OH-covered α-Al2O3(0001), 15.3 bridging OH per nm², one impact of a neutral 50 eV Ar atom, normal incidence, b(H) = 1.44 Å and b(O) = 0.95 Å, with H 0.8 Å above the top and O at it, Ts = 0 K by r²SCAN molecular dynamics (remark: the total energy wasn't well conserved; one trajectory, not a mean) → kinetic energy of the remaining atoms at the end of the simulation (432 fs) 8.13 eV, final potential energy gain after 432 fs 12.33 eV, total energy absorbed by the damping that represents the bulk at the final time of 432 fs 28.46 eV
Si(100)-(2×1) surface with all dimers doubly occupied by F (one per dimer atom), one impact of a neutral 50 eV Ar atom, incident at 75° from the normal, on a line that passes 0.63 Å from F 1.5 Å above the top and 1.83 Å from F 1.5 Å above the top, slab at 0 K by r²SCAN molecular dynamics (remark: an atom too slow to escape was removed all the same; one trajectory, not a mean) → kinetic energy of the remaining atoms at the end of the simulation (572 fs) 4.65 eV, final potential energy gain after 572 fs 12.79 eV, total energy absorbed by the damping that represents the bulk at the final time of 572 fs 9.04 eV
single WSe2 sheet, one impact of a neutral 25 eV Ar atom, incident along the surface normal, impact point 0.1 Å from the centre of the widest gap among the topmost atoms, path 1.81 Å from one top Se and 1.94 Å from another top Se, substrate at 0 K by r²SCAN molecular dynamics (remark: one trajectory, not a mean) → kinetic energy of the remaining atoms at the end of the simulation (318 fs) 5.22 eV, final potential energy gain after 318 fs 13.25 eV, total energy absorbed by the damping that represents the bulk at the final time of 318 fs 1.77 eV
amorphous SiO2 with 4.1 Si-CH3 per nm², one impact of a neutral 25 eV Xe atom, perpendicular incidence, aimed 0.1 Å off the highest Si atom, path 1.28 Å from H (1.7 Å above the top) and 1.40 Å from C (0.8 Å above the top), substrate at 0 K by r²SCAN molecular dynamics (remark: the total energy wasn't well conserved; one trajectory, not a mean; a learned potential made the glass) → kinetic energy of the remaining atoms at the end of the simulation (533 fs) 4.79 eV, final potential energy gain after 533 fs 5.43 eV, total energy absorbed by the damping that represents the bulk at the final time of 533 fs 14.73 eV
pristine MgO(100), one impact of a neutral 25 eV Ar atom, incident along the normal, on a line that passes 1.09 Å from O at the top and 1.11 Å from Mg at the top, slab at 0 K by r²SCAN molecular dynamics (remark: the total energy wasn't well conserved; one trajectory, not a mean) → kinetic energy of the remaining atoms at the end of the simulation (249 fs) 6.43 eV, final potential energy gain after 249 fs 7.56 eV, total energy absorbed by the damping that represents the bulk at the final time of 249 fs 4.88 eV
initially bare W(110), after adding 14.2 F per nm², one impact of a neutral 15 eV Ar atom, incident along the normal, aimed at a point 0.1 Å from the middle of the widest gap between the top atoms, on a line that passes 1.92 Å from F 1.6 Å above the top and 1.74 Å from F 1.2 Å above the top, slab at 0 K by r²SCAN molecular dynamics (remark: one trajectory, not a mean) → kinetic energy of the remaining atoms at the end of the simulation (180 fs) 3.85 eV, final potential energy gain after 180 fs 5.39 eV, total energy absorbed by the damping that represents the bulk at the final time of 180 fs 0.55 eV
bare Si0.5Ge0.5(100), with buckled dimers (p(2×2)), one impact of a neutral 15 eV Ar atom, incident along the normal, aimed at a point 0.1 Å from the highest atom, which is Ge, on a line that passes 0.09 Å from Ge at the top and 1.84 Å from Ge 1.7 Å below the top, slab at 0 K by r²SCAN molecular dynamics (remark: the slab is thin for this impact; one trajectory, not a mean) → kinetic energy of the remaining atoms at the end of the simulation (546 fs) 2.74 eV, final potential energy gain after 546 fs 7.54 eV, total energy absorbed by the damping that represents the bulk at the final time of 546 fs 3.77 eV
pristine ruthenium (0001) surface, one impact of a neutral 5 eV Cl atom, incidence along the surface normal, lateral distance 0.77 Å to an Ru atom at the top and 1.30 Å to an Ru atom 2.0 Å below the top, slab temperature 0 K by r²SCAN molecular dynamics (remark: the total energy wasn't well conserved; one trajectory, not a mean) → kinetic energy of the remaining atoms at the end of the simulation (395 fs) 3.34 eV, final potential energy gain after 395 fs -0.54 eV, total energy absorbed by the damping that represents the bulk at the final time of 395 fs 2.05 eV
β-Si3N4(0001) with 6.0 F per nm² and 6.0 NH per nm², one impact of a neutral 50 eV Ar atom, straight down the normal, aimed 0.15 Å off the H atom sitting 0.7 Å above the top and 0.52 Å off the N atom sitting 0.2 Å below the top, slab at 0 K by r²SCAN molecular dynamics (remark: one trajectory, not a mean) → kinetic energy of the remaining atoms at the end of the simulation (349 fs) 6.23 eV, final potential energy gain after 349 fs 11.37 eV, total energy absorbed by the damping that represents the bulk at the final time of 349 fs 23.12 eV
free sheet of graphene, one impact of a neutral 15 eV Ar atom, incident along the normal, aimed at a point 0.1 Å from the highest C atom, on a line that passes 0.10 Å from C at the top and 1.36 Å from C at the top, slab at 0 K by r²SCAN molecular dynamics (remark: one trajectory, not a mean) → kinetic energy of the remaining atoms at the end of the simulation (172 fs) 4.51 eV, final potential energy gain after 172 fs 7.93 eV, total energy absorbed by the damping that represents the bulk at the final time of 172 fs 1.62 eV
bare Mo(110), one impact of a neutral 25 eV He atom, incident along the normal, aimed at a point 0.1 Å from the highest Mo atom, on a line that passes 0.10 Å from Mo at the top and 1.47 Å from Mo 2.1 Å below the top, slab at 0 K by r²SCAN molecular dynamics (remark: one trajectory, not a mean) → kinetic energy of the remaining atoms at the end of the simulation (100 fs) 1.22 eV, final potential energy gain after 100 fs 2.35 eV, total energy absorbed by the damping that represents the bulk at the final time of 100 fs 0.02 eV